compound, case, functional, remark, result
Sb in place of As at the interface of In0.25Ga0.75As on GaAs(001), 1.56×10¹⁴ per cm², r2SCAN meta-GGA, -, interfacial segregation energy relative to bulk GaAs 0.00 eV; interfacial segregation energy relative to bulk In0.25Ga0.75As -0.04 eV; partitioning energy (bulk In0.25Ga0.75As minus bulk GaAs) 0.04 eV; band offset shift (In0.25Ga0.75As − GaAs) 0.00 eV
As- or P-site N at the In0.5Al0.5As-on-InP(001) interface, areal density 0.72 × 10¹⁴ cm⁻², r2SCAN meta-GGA, -, interfacial segregation energy relative to bulk InP -0.36 eV; interfacial segregation energy relative to bulk In0.5Al0.5As 0.21 eV; band offset shift (In0.5Al0.5As − InP) 0.00 eV
fluorine on an interstitial interface site of a PtSi(110) film on Si0.5Ge0.5(111), areal density 0.63 × 10¹⁴ cm⁻², r2SCAN meta-GGA, another sort of site lies lower; an idealized interface; this method failed its lab check, interfacial segregation energy relative to bulk Si0.5Ge0.5 -1.13 eV; interfacial segregation energy relative to bulk PtSi -2.63 eV
N substituting for Si at the Si(111)/SiO2 interface (abrupt model), areal density 1.95 × 10¹⁴ cm⁻², HSE06 hybrid DFT, another sort of site lies lower; an idealized interface; this method failed its lab check, interfacial segregation energy (Si bulk reference) -1.02 eV